{"formula": "Nd-substituted rutile TiO₂ (8-f.u. supercell, 2 Nd_Ti, 1 oxygen vacancy)", "case": "lowest arrangement found, stress-free, space group P1", "xc": "r²SCAN+rVV10", "remark": "not checked against measurements; the rutile cell is partly reconstructed; 4f levels left out", "calculated energy band gap [eV]": 3.02}
{"formula": "(Bi, Na) co-doped SrTiO₃ perovskite (1 Bi and 1 Na on Sr sites per 4 f.u.)", "case": "lowest arrangement found, stress-free, space group Pm", "xc": "HSE06 on r²SCAN+rVV10 geometries", "remark": "not checked against measurements", "calculated energy band gap [eV]": 3.86}
{"formula": "Mg-substituted wurtzite ZnO (33.3% cation-site substitution)", "case": "(0001) film at -3% biaxial strain, one quasi-random Zn32Mg16O48 cell", "xc": "r2SCAN", "remark": "the same calculation in HSE06 missed its lab check", "calculated energy band gap (counting any defect levels) [eV]": 2.04}
{"formula": "perovskite phase of SrHfO₃", "case": "(001) film at +1% biaxial strain, space group Pnma", "xc": "r²SCAN+rVV10", "remark": "not checked against measurements", "calculated energy band gap [eV]": 4.73}
{"formula": "tetragonal (P42/nmc) ZrO2 with Al on 6.25% of the cation sites and Ta on 6.25% of the cation sites", "case": "clamped to the polar phase's (001) plane at 0% biaxial strain, in its own lowest orientation, one quasi-random Zr28Al2Ta2O64 cell", "xc": "HSE06 on r²SCAN+rVV10 geometries", "remark": "not checked against measurements; the tetragonal cell is distorted, and is tetragonal only on average", "calculated energy band gap (counting any defect levels) [eV]": 5.49}
{"formula": "rutile TiO2 with 2 Gd for Ti and 1 O vacancy in 12 formula units", "case": "lowest arrangement found, stress-free, space group P1", "xc": "LDA", "remark": "not checked against measurements; the rutile cell is partly reconstructed; the rutile cell can't hold a distortion that may lower it; 4f levels left out", "calculated energy band gap [eV]": 2.03}
{"formula": "Ge-substituted Pca2₁ ZrO₂, 6.25% of cation sites", "case": "clamped to the polar phase's (111) plane at +2% biaxial strain, in its own lowest orientation, one quasi-random Zr30Ge2O64 cell", "xc": "HSE06 on r²SCAN+rVV10 geometries", "remark": "not checked against measurements; the best-oriented polar phase is strongly distorted", "calculated energy band gap (counting any defect levels) [eV]": 5.49}
{"formula": "(213̄0) 180° domain wall in wurtzite InN", "case": "an IDB* with a kink every 2½ cells, whose step moves those kinks, at +4% biaxial strain across the polar axis", "xc": "HSE06 on r²SCAN+rVV10 geometries", "remark": "not checked against measurements; small changes of the gap are unreliable", "calculated energy band gap (of a single domain, on the supercell's k-mesh) [eV]": 0.50, "calculated energy band gap (with the walls, on the supercell's k-mesh) [eV]": 0.51, "upward shift of the valence band top from its single-domain position [eV]": 0.00, "CBM shift with respect to the single domain [eV]": 0.01}
{"formula": "Te-substituted Pca2₁ Hf₀.₅Zr₀.₅O₂, 3.12% of cation sites", "case": "stress-free, one quasi-random Zr16Hf15TeO64 cell, uniform polarization reversal with the polar and spacer layers swapping roles", "xc": "HSE06 on r²SCAN+rVV10 geometries", "remark": "another path to the same state is lower", "calculated energy band gap (at the transition state) [eV]": 4.54}
{"formula": "Ce-substituted Pca2₁ Hf₀.₅Zr₀.₅O₂, 6.25% of cation sites", "case": "clamped to the polar phase's (001) plane at +1% biaxial strain, in its own lowest orientation, one quasi-random Hf15Zr15Ce2O64 cell", "xc": "HSE06 on r²SCAN+rVV10 geometries", "remark": "not checked against measurements", "calculated energy band gap (counting any defect levels) [eV]": 3.96}
{"formula": "monoclinic (P21/c) Hf0.5Zr0.5O2 with S on 6.25% of the anion sites", "case": "stress-free, one quasi-random Hf16Zr16O60S4 cell", "xc": "HSE06", "remark": "not checked against measurements", "calculated energy band gap (counting any defect levels) [eV]": 3.45}
{"formula": "Al/Ta co-doped tetragonal HfO₂ (P42/nmc) with 3.12% Al and 3.12% Ta on the cation sites", "case": "stress-free, one quasi-random Hf30AlTaO64 cell", "xc": "HSE06 on r²SCAN+rVV10 geometries", "remark": "not checked against measurements; the tetragonal cell is distorted, and is tetragonal only on average", "calculated energy band gap (counting any defect levels) [eV]": 5.66}
{"formula": "Ce-doped monoclinic Hf₀.₅Zr₀.₅O₂ (P21/c) with 12.5% of cation sites substituted", "case": "clamped to the polar phase's (111) plane at +2% biaxial strain, in its own lowest orientation, one quasi-random Hf14Zr14Ce4O64 cell", "xc": "HSE06 on r²SCAN+rVV10 geometries", "remark": "not checked against measurements", "calculated energy band gap (counting any defect levels) [eV]": 4.12}
{"formula": "AbC AcB structure of the antiparallel (AP) bilayer with SnSe₂ above HfSe₂", "case": "sites lettered from the bottom, anions in capitals, strained to a common lattice", "xc": "HSE06 on r²SCAN+rVV10 geometries", "remark": "not checked against measurements", "calculated energy band gap [eV]": 1.15}
{"formula": "cation-codoped polar orthorhombic Hf₀.₅Zr₀.₅O₂ containing Ga (3.12% of cation sites) and Ta (3.12% of cation sites)", "case": "stress-free, one quasi-random Hf15Zr15GaTaO64 cell, uniform polarization reversal with the polar and spacer layers swapping roles", "xc": "HSE06 on r²SCAN+rVV10 geometries", "remark": "another path to the same state is lower", "calculated energy band gap (at the transition state) [eV]": 5.80}
{"formula": "monoclinic (P21/c) ZrO2 with Lu on 18.8% of the cation sites and compensating vacancies on 4.69% of the O sites", "case": "stress-free, one quasi-random Zr26Lu6O61 cell", "xc": "HSE06 on r²SCAN+rVV10 geometries", "remark": "not checked against measurements; the monoclinic phase is strongly distorted", "calculated energy band gap (counting any defect levels) [eV]": 5.26}
{"formula": "monoclinic P21/c Hf₀.₅Zr₀.₅O₂ with 3.12% cation-site Sr doping and 1.56% of O sites vacant for charge compensation", "case": "clamped to the polar phase's (111) plane at -1% biaxial strain, in its own lowest orientation, one quasi-random Zr16Hf15SrO63 cell", "xc": "r²SCAN+rVV10", "remark": "not checked against measurements; the monoclinic phase is strongly distorted", "calculated energy band gap (counting any defect levels) [eV]": 4.32}
{"formula": "Ti-substituted Pca2₁ ZrO₂, 6.25% of cation sites", "case": "(001) film at 0% biaxial strain, one quasi-random Zr30Ti2O64 cell, lowest unconstrained path found for polarization reversal in 32 formula units", "xc": "HSE06 on r²SCAN+rVV10 geometries", "calculated energy band gap (at the transition state) [eV]": 4.99}
{"formula": "monoclinic P21/c Hf₀.₅Zr₀.₅O₂ with 6.25% cation-site La doping and 1.56% of O sites vacant for charge compensation", "case": "clamped to the polar phase's (001) plane at +3% biaxial strain, in its own lowest orientation, one quasi-random Hf15Zr15La2O63 cell", "xc": "HSE06 on r²SCAN+rVV10 geometries", "remark": "not checked against measurements", "calculated energy band gap (counting any defect levels) [eV]": 5.02}
{"formula": "(213̄0) 180° domain wall in wurtzite GaP", "case": "an IDB* with a kink every 2½ cells, whose step moves those kinks, at +3% biaxial strain across the polar axis", "xc": "HSE06 on r²SCAN+rVV10 geometries", "remark": "not checked against measurements; small changes of the gap are unreliable", "calculated energy band gap (of a single domain, on the supercell's k-mesh) [eV]": 1.56, "calculated energy band gap (with the walls, on the supercell's k-mesh) [eV]": 1.51, "upward shift of the valence band top from its single-domain position [eV]": 0.04, "CBM shift with respect to the single domain [eV]": 0.00}
{"formula": "monoclinic P21/c ZrO₂ with 18.8% cation-site Er doping and 4.69% of O sites vacant for charge compensation", "case": "stress-free, one quasi-random Zr26Er6O61 cell", "xc": "LDA", "remark": "not checked against measurements; 4f levels left out", "calculated energy band gap (counting any defect levels) [eV]": 3.53}
{"formula": "antipolar o-HfO₂ (Pbca) doped with 6.25 cat.% Al and with F on 3.12% of the anion sites", "case": "stress-free, one quasi-random Hf30Al2O62F2 cell", "xc": "HSE06 on r²SCAN+rVV10 geometries", "remark": "not checked against measurements", "calculated energy band gap (counting any defect levels) [eV]": 5.88}
{"formula": "TiO₂:La,W (rutile, 2 La_Ti + 1 W_Ti in 8 f.u.)", "case": "lowest arrangement found, stress-free, space group P1", "xc": "PBEsol", "remark": "not checked against measurements; the rutile cell is partly reconstructed", "calculated energy band gap [eV]": 2.83}
{"formula": "vacancy-compensated Sc-doped Pca2₁ Hf₀.₅Zr₀.₅O₂, Sc on 6.25% of cation sites and vacancies on 1.56% of O sites", "case": "(001) film at +2% biaxial strain, one quasi-random Hf15Zr15Sc2O63 cell, uniform polarization reversal with the polar and spacer layers swapping roles", "xc": "HSE06 on r²SCAN+rVV10 geometries", "calculated energy band gap (at the transition state) [eV]": 5.13}